Q: What does HSE06-D3(BJ)//r2SCAN+rVV10 give for the reaction H* + H* → H2(g) (recombinative desorption) at the two atoms of one dimer (In-H and P-H) on otherwise clean InP(001) with the (2×4) mixed-dimer reconstruction (2.77 nm² slab cell) (remark: not checked against measurements)?
A: The reaction energy including product desorption is 0.41 eV, the reaction energy to the adsorbed products, before desorption is 0.34 eV and the desorption energy of the gas-phase product is 0.07 eV.

Q: What does scalar-relativistic r2SCAN give for an isolated pair of neutral Ni and Ru atoms (lowest electronic state found)?
A: The highest occupied molecular orbital energy at a separation of 1.3 Å is -4.23 eV, the highest occupied molecular orbital energy at a separation of 1.4 Å is -4.18 eV, the highest occupied molecular orbital energy at a separation of 1.5 Å is -3.88 eV, the highest occupied molecular orbital energy at a separation of 1.6 Å is -4.16 eV, the highest occupied molecular orbital energy at a separation of 1.8 Å is -3.90 eV and the highest occupied molecular orbital energy at a separation of 2 Å is -3.85 eV.

Task: estimate the r2SCAN+rVV10 result for a Cl atom (bonded to Si, and to Ni of the surface) of intact adsorbed Si2Cl6 on bare NiSi (010) substrate (Pnma axes, b < a, c) (θ = 0.89 nm⁻²) (remark: the thin slab distorts; the surface is metastable, as it has a lower form; at best metastable, as a reacted form is lower).
Answer: r(Cl-Si) 2.07 Å, bond length between adsorbate Cl and surface Ni 2.56 Å and height z (z = 0 at the top heavy atom of the adsorbate-free surface) 2.6 Å

Task: estimate the r2SCAN-D4//ωB97X-D3(BJ) result for the WCl4(OH2) + Cl⁺ + 2e⁻ channel in the electron ionization of gas-phase WCl5(OH2) (remark: not checked against measurements).
Answer: thermodynamic energy threshold E_thr at 0 K 15.92 eV